{"compound": "the reaction Rh(CH2CHCH2)(CO)2* → Rh(CO)2* + CH2CHCH2* on Rh(211) precovered with 7.5 O per nm²", "system": "1.07 nm² cell", "method": "optB88-vdW//rev-vdW-DF2", "remark": "the same calculation in rev-vdW-DF2 missed its lab check on clean surfaces' barriers; the layer rearranges into a higher form than its reference, and a lower one may exist", "activation barrier relative to the adsorbed reactant [eV]": 0.14, "apparent activation energy relative to the gas-phase reactant [eV]": -2.16}
{"compound": "dissociation of adsorbed HCHO into adsorbed CH2 and O on (CH3)3CN-precovered Mo(110) (2.9 (CH3)3CN per nm²)", "system": "supercell area of 1.75 nm²", "method": "r²SCAN+rVV10//rev-vdW-DF2", "remark": "the same calculation in rev-vdW-DF2 missed its lab check on clean surfaces' barriers", "activation barrier relative to the adsorbed reactant [eV]": 0.47, "Ea,rev (from separately adsorbed products) [eV]": 2.34}
{"compound": "reaction CpH* → (Cp)* + H* on Mo/Si-terminated tetragonal MoSi2(110)", "method": "r²SCAN+rVV10//rev-vdW-DF2", "remark": "the same calculation in rev-vdW-DF2 missed its lab check; the barrier may be too low, as DFT didn't follow the whole path", "activation barrier relative to the adsorbed reactant [eV]": 1.24, "apparent activation energy relative to the gas-phase reactant [eV]": -0.68}
{"compound": "the reaction CHOH* → COH* + H* on Al/Cu-terminated θ-CuAl2(101)", "method": "RPBE//rev-vdW-DF2", "activation barrier relative to the adsorbed reactant [eV]": 1.11}
{"compound": "the reaction SiCl2OCH3* → CH3O* + SiCl2* on Si-terminated ZrSi2(021) (axes c < a < b)", "method": "RPBE//rev-vdW-DF2", "activation barrier relative to the adsorbed reactant [eV]": 1.29}
{"compound": "the reaction HCO* → CO* + H* on Al-terminated Ni2Al3(10-11)", "method": "r²SCAN+rVV10//rev-vdW-DF2", "remark": "the same calculation in rev-vdW-DF2 missed its lab check; a much lower path may exist", "activation barrier relative to the adsorbed reactant [eV]": 1.91}
{"compound": "dissociation of adsorbed IrCl(CO)3 into adsorbed Ir(CO)3 and Cl on CO-precovered Ir(111) (5.8 CO per nm²)", "system": "supercell area of 1.03 nm²", "method": "RPBE//rev-vdW-DF2", "remark": "the layer rearranges into a higher form than its reference, and a lower one may exist", "activation barrier relative to the adsorbed reactant [eV]": 0.13, "apparent activation energy relative to the gas-phase reactant [eV]": 0.21, "coverage-induced shift of the transition-state energy from its clean-surface value, both relative to the gas phase [eV]": 1.66}
{"compound": "reaction SiCl4* → SiCl3* + Cl* on Si-terminated CoSi2(111) precovered with 2.7 Me-amd per nm²", "system": "1.49 nm² cell, Me-amd: N,N'-dimethylacetamidinate", "method": "rev-vdW-DF2", "remark": "this method missed its lab check on clean surfaces' barriers; the layer has a lower arrangement that the search missed; the barrier may be too low, as DFT didn't follow the whole path", "activation barrier relative to the adsorbed reactant [eV]": 0.67, "apparent activation energy relative to the gas-phase reactant [eV]": -0.10}
{"compound": "reaction Ru(hfac)2(CO)2* → Ru(CF3C(O)CC(CF3)O)(hfac)(CO)2* + H* on Ru(0001) precovered with 23.9 B per nm²", "system": "1.59 nm² cell, hfac: hexafluoroacetylacetonate", "method": "optB88-vdW//rev-vdW-DF2", "remark": "the same calculation in rev-vdW-DF2 missed its lab check on clean surfaces' barriers; the barrier may be too high, as the path starts above the reactants' lowest state; the search may have missed a lower arrangement of the layer", "activation barrier relative to the adsorbed reactant [eV]": 1.39, "apparent activation energy relative to the gas-phase reactant [eV]": 0.01}
{"compound": "surface reaction CH3NCH2* → CH3NCH* + H* on aluminum-terminated D023-ZrAl3(110)", "method": "rev-vdW-DF2", "remark": "this method missed its lab check", "activation barrier relative to the adsorbed reactant [eV]": 0.66, "apparent activation energy relative to the gas-phase reactant [eV]": -0.93}
{"compound": "reaction Al(CH3)2(Cp)* → Al(CH3)(Cp)* + CH3* on Al/Cu-terminated η2-CuAl(001) (axes b < c < a)", "method": "rev-vdW-DF2", "remark": "this method missed its lab check", "activation barrier relative to the adsorbed reactant [eV]": 0.08, "apparent activation energy relative to the gas-phase reactant [eV]": -1.46}
{"compound": "bond scission step NiCl2* → NiCl* + Cl* on the Al/Ni-terminated (110) facet of NiAl decorated with Al adatoms at 12.8 nm⁻²", "system": "supercell area of 0.94 nm²", "method": "r²SCAN+rVV10//rev-vdW-DF2", "remark": "the same calculation in rev-vdW-DF2 missed its lab check on clean surfaces' barriers; it may split as it lands", "activation barrier relative to the adsorbed reactant [eV]": 0.67}
{"compound": "OC(O)CC(O)O* dissociation into CC(O)O* and CO2* on Pt(111)", "method": "optB88-vdW//rev-vdW-DF2", "remark": "the same calculation in rev-vdW-DF2 missed its lab check", "activation barrier relative to the adsorbed reactant [eV]": 0.75}
{"compound": "the reaction Si2Cl6* → SiCl2SiCl3* + Cl* on Ni-terminated δ-Ni2Si(100) (axes b < a < c) precovered with 1.9 PF3 per nm²", "system": "1.05 nm² cell", "method": "rev-vdW-DF2", "remark": "this method missed its lab check on clean surfaces' barriers", "activation barrier relative to the adsorbed reactant [eV]": 0.35}
{"compound": "reaction Hf(MeCp)(NH)* → Hf(MeCp)N* + H* on Hf/N-terminated HfN(100)", "method": "rev-vdW-DF2", "remark": "this method missed its lab check; the barrier may be too low, as DFT didn't follow the whole path", "activation barrier relative to the adsorbed reactant [eV]": 1.01}
{"compound": "reaction Ni(dmap)2* → Ni(dmap)* + dmap* on Ni/Si-terminated NiSi(111) precovered with 7.8 Ni per nm²", "system": "1.54 nm² cell, dmap: 1-dimethylamino-2-propoxide", "method": "optB88-vdW//rev-vdW-DF2", "remark": "the same calculation in rev-vdW-DF2 missed its lab check on clean surfaces' barriers; the barrier may be too high, as the path starts above the reactants' lowest state; DFT didn't follow the whole path", "activation barrier relative to the adsorbed reactant [eV]": 0.39, "apparent activation energy relative to the gas-phase reactant [eV]": -3.08}